Calculated properties

1. Hf2NbAl (P4/mmm): r2SCAN meta-GGA permittivity at 633 nm (ε1) -0.38, permittivity at 633 nm (ε2) 23
2. RbAg2F5 (C2/c): r2SCAN shifted to the HSE06 gap refractive index at long wavelengths 1.96, electronic permittivity 3.82, refractive index at 589 nm 2.35, birefringence at long wavelengths 0.540, birefringence at 589 nm 0.930, onset of direct absorption at 1 per μm 2.54 eV
3. Li2MnV(PO4)2F2 (P-1): r2SCAN+U largest spin moment within a sphere 3.39 μB
4. MgInMoF6 (P-31c): r2SCAN+U other spins edge below the valence band top 0.42 eV, other spins edge above the conduction band bottom 0.17 eV
5. LaAlMoO6 (P312): r2SCAN meta-GGA quadrupole coupling size (Al) 1.21 MHz, highest NQR line (Al) 0.364 MHz, field gradient Vzz (Mo) 1.95 ×10²¹ V/m², field gradient's asymmetry (Mo) 0.00, quadrupole coupling size (Mo) 1.04 MHz, highest NQR line (Mo) 0.311 MHz
6. Ir2PdAl8 (Immm): r2SCAN meta-GGA plasma frequency 4.05 eV, rms Fermi velocity 6.39 ×10⁵ m/s, resistivity times mean free path 21.4 ×10⁻¹⁶ Ω m², lowest plasma frequency 3.48 eV, highest plasma frequency 4.75 eV, resistivity times mean free path along best axis 16.7 ×10⁻¹⁶ Ω m²
7. Ce5Ho3N8 (R-3m): r2SCAN meta-GGA nearest neighbours (Ho–N) 2.46 Å, nearest neighbours (Ce–N) 2.49 Å
8. SrBON (P21/c): HSE06 hybrid DFT calculated band gap 4.77 eV
9. GeSb4Te6S (P-3m1): r2SCAN+rVV10 shifted to the HSE06 gap refractive index at 589 nm (across c) 5.07, refractive index at 589 nm (along c) 6.83
10. FeSn2(CN)6 (P-3): r2SCAN+rVV10 shifted to the HSE06 gap refractive index at long wavelengths 1.99, electronic permittivity 3.98, refractive index at 589 nm 2.05, birefringence at long wavelengths 0.102, birefringence at 589 nm 0.115, Abbe number 25
11. LiTl2CrF6 (Fm-3m): r2SCAN+U sizes of spin moments (with spin-orbit coupling, Cr) 2.43 μB, net spin moment (with spin-orbit coupling) 3.00 μB per formula unit
12. BaScF6 (R-3m): r2SCAN meta-GGA interband ε2 (0.5 eV) 7.2, interband ε2 (0.75 eV) 1.5, interband ε2 (1 eV) 1.1, interband ε2 (1.25 eV) 0.33, interband ε2 (1.5 eV) 0.13, interband ε2 (2 eV) 0.08